DFT results

Sr<sub>2</sub>F<sub>3</sub>Cl (R3m)
functional: r2SCAN
remark: doubtful: it includes the strain energy of another functional's geometry
formation energy per atom: -3.84 eV/atom